Computed values

Within r²SCAN, F at the symmetric [1-210] tilt grain boundary with (10-12) boundary plane in hcp Ru (on a Ru site at a distance of 2.3 Å from the grain boundary plane, 1 solute atom per 0.69 nm² of boundary) (remark: this method missed its lab check) is found to have a segregation energy from a substitutional site in bulk Ru (negative if bound) of -0.53 eV.